Computed values

According to r2SCAN+D4, SbPSeS2 (P21/c) has a modulus of rigidity of 13 GPa and a modulus of elasticity in tension of 32 GPa.
According to r2SCAN+rVV10, a tetragonal PbVO3(110) slab has a surface energy of 1.0 J m⁻².
At the r²SCAN level, an InTi3N2(10-10) slab (P63/mmc) shows an electron work function of 3.6 eV.
At the r²SCAN level, a NiRu3(0001) slab (P63/mmc) (slab: large) shows a r2SCAN-calculated fluorine adsorption energy ΔE_F of -0.51 eV.
According to r²SCAN, a TlBaSnTaO6(110) slab (F-43m) has a surface energy of 1.1 J m⁻².
According to r²SCAN, FeAuSe2 (Pna21) has a formation energy of -0.2 eV per atom.
At the r²SCAN level, Ti4AlO2 (P63/mmc) shows a D_calc of 4.75 g/cm^3, an energy relative to the most stable decomposition products of 32 meV/atom, a cohesive energy per atom of 5.77 eV per atom and an electronic density of states at the Fermi level N(EF) of 0.32 per eV per atom.
According to r²SCAN, SrSi4O9 (P321) has a magnetization M of 0.0 μB per atom.
According to r²SCAN, Li3Sn (Fm-3m) has a formation energy of -0.4 eV per atom.
According to r²SCAN, ordered BaW0.5Mo0.5O4 (I-4) has a volume per atom of 17 Å3/atom.
According to r²SCAN, CoNi2OsRh2Pt4 (P4mm) has a calculated band gap of 0.0 eV.
According to GGA-PBEsol, Hf5Ta2C6O2 (P-3m1) has a formation energy of -1.4 eV per atom.
According to GGA-PBEsol, ScPSe (Pnma) has a formation energy of -1.4 eV per atom.
At the HSE06 level, CrSiTeO8 (P-1) shows a calculated band gap of 3.9 eV.
According to r²SCAN, SrCaNi (Cmcm) (remark: the magnetic order is undecided) has a magnetization M of 0.0 μB per atom.
At the r2SCAN+rVV10, against HSE06's band edges level, the H_i defect in ordered NaTa0.5Nb0.5O2 (Pmma) shows an EC − ED of 1.08 eV, an acceptor level above the VBM of 1.59 eV and a deepest defect transition level, from the nearer of the VBM and CBM of 1.08 eV.
According to r2SCAN+U+rVV10, CoSeO3·H2O (P21/c) has a B0 of 35 GPa.
At the r2SCAN+U level, ordered Ba4.5Ca1.5La2Fe4O15 (P1) shows a B0 of 99 GPa.
At the r2SCAN+rVV10 level, a Hf3TiGe7TcF32(001) slab (Cm) shows a surface energy of 0.2 J m⁻².
At the r²SCAN level, Ho6AsP4 (Cmcm) shows a modulus of rigidity of 50 GPa and a modulus of elasticity in tension of 124 GPa.
According to r2SCAN+rVV10, the (201) surface of Sr2HfTe4 (Pbam) has a surface energy of 0.4 J m⁻².
According to r²SCAN, a Mn3Co4Si(114) slab (I4/mmm) has an electron work function of 4.5 eV.
At the r2SCANh level, CaLu2O4 (Fd-3m) shows a calculated smallest valence-to-conduction band separation at the same k-point of 5.23 eV, a D_calc of 7.21 g/cm^3 and an energy relative to the most stable decomposition products of 37 meV/atom. Measurements on CaLu2O4 (CaFe2O4 type, Pnma) find a density of 8.09 g/cm³ (single crystal, X-ray diffraction).
At the r²SCAN level, Ta9N4 (R-3m) shows a magnetization M of 0.0 μB per atom.